{"formula": "diamond cubic Si", "sg": "Fd-3m", "case": "Zn on Si's site next to Zn on Si's site, charge 0, spin 1, about D3d symmetry, nucleus: Si with 4 Si at 2.36 Å, 4.42 Å from the atom with the most spin, mean of 6 alike", "xc": "DD-PBE0 on HSE06 geometries", "remark": "the ground state is unsure; probably depends on the cell's size; the isotropic part lacks core polarization", "isotropic hyperfine constant a(²⁹Si) [MHz]": 0.68, "silicon-29 dipolar hyperfine coupling constant (A∥ − A_iso)/2 [MHz]": -0.24}
{"formula": "4H-silicon carbide", "case": "C-vacancy pair (C_Si–v_Si), 4H polytype, charge -2, spin 1, on the hexagonal site of Si and the quasi-cubic site of Si, about C1 symmetry, nucleus: Si with 4 C at 1.83 to 1.93 Å, 3.53 Å from the atom with the most spin", "xc": "hybrid DFT (HSE06)", "remark": "the isotropic part lacks core polarization", "isotropic hyperfine constant a(²⁹Si) [MHz]": 15.2, "silicon-29 dipolar hyperfine coupling constant (A∥ − A_iso)/2 [MHz]": 0.21}